{"compound": "MgAg2Zn", "space_group": "Fm-3m", "method": "r2SCAN meta-GGA", "calculated bandgap energy [eV]": 0.0}
{"compound": "NaGe2Cl5", "space_group": "C2", "method": "DD-RSH-CAM with spin-orbit coupling", "calculated bandgap energy [eV]": 5.5}
{"compound": "Sr2ThTe4", "space_group": "I-42d", "method": "r2SCAN+rVV10", "calculated bandgap energy [eV]": 1.6}
{"compound": "sodium cuprate(III) (NaCuO2)", "space_group": "Cmcm", "method": "HSE06 hybrid DFT", "calculated bandgap energy [eV]": 2.5}